Calculations on a neutral Sc interstitial (Sc(i)) in Pd5ScSi in P4/mmm (28-site supercell, all Δμ = 0 relative to the elemental phases) with HSE06 (remark: doubtful: it includes the strain energy of another functional's geometry) yield a defect formation energy of -0.64 eV.

With PBEsol, we obtain for a neutral Ge-on-Al antisite (Ge(Al)) (next to 1 Al and 2 Ge) in SnAl2Sr3Ge in Imm2 (35-site supercell, all Δμ = 0 relative to the elemental phases) a defect formation energy of -0.33 eV.

Calculations on neutral H in an interstitial position (H(i)) in Ta4LaO12 in Im-3m (34-site supercell, all Δμ = 0 relative to the elemental phases) with MACE-MPA-0 (machine-learned potential) yield a defect formation energy of 1.87 eV.

Calculations on a neutral vacant Mo site (Va(Mo)) in Al4Ni2MoTi in Pmm2 (32-site supercell, all Δμ = 0 relative to the elemental phases) with r²SCAN yield a defect formation energy of 1.44 eV.

Calculations on a neutral vacant Se site (Va(Se)) (site 2 of 2) in ZrSe2Br2 in C2/m (30-site supercell, all Δμ = 0 relative to the elemental phases) with r²SCAN+D3(BJ)-ATM yield a defect formation energy of 0.37 eV.

Calculations on a neutral Al-on-B antisite (Al(B)) (site 1 of 3) in Al2Ga3B3P8 in P222 (32-site supercell, all Δμ = 0 relative to the elemental phases) with r²SCAN+SOC yield a defect formation energy of -1.77 eV.

Calculations on a neutral vacant Cl site (Va(Cl)) (site 1 of 3) in Be2Cl3I in Cm (36-site supercell, all Δμ = 0 relative to the elemental phases) with r²SCAN+D3(BJ) yield a defect formation energy of 4.48 eV.

With HSE06, we obtain for a neutral B interstitial in Hf6PtIn2 in P-62m (27-atom cell, from the pure elements) (remark: doubtful: it includes the strain energy of another functional's geometry) a defect formation energy of 0.33 eV.

Calculations on a neutral Ba vacancy in Ba2CaTaO6 in C2/m (30-atom cell, from the pure elements) with TM (remark: doubtful: it includes the strain energy of another functional's geometry) yield a defect formation energy of 9.25 eV.

Calculations on a neutral In-on-Ir antisite (In(Ir)) in InIrO4 in P2/c (24-site supercell, all Δμ = 0 relative to the elemental phases) with r²SCAN yield a defect formation energy of -1.70 eV.

With rVV10, we obtain for a neutral vacant S site (Va(S)) (site 2 of 3) in VMoS3Se in Pmm2 (24-site supercell, all Δμ = 0 relative to the elemental phases) a defect formation energy of 2.43 eV.

Calculations on a neutral Pt-on-Se antisite (site 1 of 4) in SnPt3Se8 in P-3m1 (36-atom cell, from the pure elements) with optB88-vdW (remark: doubtful: it includes the strain energy of another functional's geometry) yield a defect formation energy of 0.96 eV.

Calculations on a neutral P-on-As antisite (P(As)) (site 2 of 2) in In7P3As4 in Imm2 (28-site supercell, all Δμ = 0 relative to the elemental phases) with r²SCAN yield a defect formation energy of 0.04 eV.

With r²SCAN, we obtain for a neutral N-on-C antisite (N(C)) (next to 3 Hf and 3 Ta) in TaHf2C2N in P3m1 (54-site supercell, all Δμ = 0 relative to the elemental phases) a defect formation energy of -1.03 eV.

With PBEsol, we obtain for a neutral Al-on-La antisite (Al(La)) in Al4ZnCu3La2 in P-4m2 (30-site supercell, all Δμ = 0 relative to the elemental phases) a defect formation energy of 3.03 eV.

With PBEsol, we obtain for a neutral Hf interstitial (Hf(i)) in Ga2Hf5C3 in P-1 (30-site supercell, all Δμ = 0 relative to the elemental phases) a defect formation energy of 1.29 eV.

Calculations on a neutral vacant H site (Va(H)) (1-fold site) in CaCs2H4 in I4/mmm (35-site supercell, all Δμ = 0 relative to the elemental phases) with r²SCAN yield a defect formation energy of 1.12 eV.

Calculations on a neutral La vacancy (next to 3 P and 3 S) in La3P2S in P-3m1 (54-atom cell, from the pure elements) with LDA (remark: doubtful: it includes the strain energy of another functional's geometry) yield a defect formation energy of 4.75 eV.

Calculations on a neutral Cu-on-Pd antisite (Cu(Pd)) in Cu2Pd in I4/mmm (Pd-rich environment, 27 atoms per supercell) with r²SCAN+SOC yield a defect formation energy of 0.60 eV.

Calculations on a neutral N interstitial in Yb4As3 in I-43d (28-atom cell, As-rich) with HSE06 (remark: doubtful: it includes the strain energy of another functional's geometry) yield a defect formation energy of 2.15 eV.

Calculations on a neutral Ge interstitial (Ge(i)) in Sn7Ge4Si in P3m1 (36-site supercell, all Δμ = 0 relative to the elemental phases) with PBEsol yield a defect formation energy of 1.33 eV.

With HSE06, we obtain for a neutral In interstitial (In(i)) in In2ScNaCl6 in R3 (30-site supercell, all Δμ = 0 relative to the elemental phases) (remark: doubtful: it includes the strain energy of another functional's geometry) a defect formation energy of 1.97 eV.

Calculations on a neutral La-on-In antisite (La(In)) (site 1 of 2) in In2LaCsBr6 in R3 (40-site supercell, all Δμ = 0 relative to the elemental phases) with rVV10 (remark: doubtful: it includes the strain energy of another functional's geometry) yield a defect formation energy of -0.55 eV.

Calculations on a neutral vacant S site (Va(S)) (site 5 of 6) in Sn2S3Te in P3m1 (48-site supercell, all Δμ = 0 relative to the elemental phases) with r²SCAN (remark: doubtful: it includes the strain energy of another functional's geometry) yield a defect formation energy of 1.79 eV.

With HSE06, we obtain for a neutral vacant Zn site (Va(Zn)) (site 1 of 3) in Ga3Zn3Zr2 in Pmmm (32-site supercell, all Δμ = 0 relative to the elemental phases) (remark: doubtful: it includes the strain energy of another functional's geometry) a defect formation energy of 1.78 eV.

Calculations on a neutral vacant Si site (Va(Si)) (site 2 of 2) in Pt2TiZrSi2 in P-4m2 (48-site supercell, all Δμ = 0 relative to the elemental phases) with SevenNet-0+D3(BJ) (machine-learned potential) yield a defect formation energy of 2.45 eV.

Calculations on neutral N in an interstitial position (N(i)) in Pd4Rh in R-3m (Pd-rich environment, 35 atoms per supercell) with r²SCAN yield a defect formation energy of 1.06 eV.

With r²SCAN+SOC, we obtain for a neutral Mo-on-Nb antisite (Mo(Nb)) in Mo5W2Nb in I4/mmm (32-site supercell, all Δμ = 0 relative to the elemental phases) (remark: doubtful: it includes the strain energy of another functional's geometry) a defect formation energy of 0.44 eV.

Calculations on a neutral Ti-on-Au antisite (Ti(Au)) in AuRu2Ti3 in P4/mmm (24-site supercell, all Δμ = 0 relative to the elemental phases) with r²SCAN yield a defect formation energy of 0.50 eV.

Calculations on a neutral vacant Se site (Va(Se)) (site 4 of 4) in Sn2Hf3S2Se8 in P-3m1 (45-site supercell, all Δμ = 0 relative to the elemental phases) with r²SCAN+D3(BJ)-ATM (remark: doubtful: it includes the strain energy of another functional's geometry) yield a defect formation energy of 4.00 eV.

Calculations on a neutral Al-on-In antisite (Al(In)) (10-fold site) in AlIn5 in Fmmm (In-rich environment, 24 atoms per supercell) with PBEsol (remark: doubtful) yield a defect formation energy of -0.29 eV.

Calculations on a neutral vacant S site (Va(S)) (site 1 of 2) in Sb6S2Se4Te3 in P1 (30-site supercell, all Δμ = 0 relative to the elemental phases) with PBEsol+D3(BJ) (remark: doubtful: it includes the strain energy of another functional's geometry) yield a defect formation energy of 2.97 eV.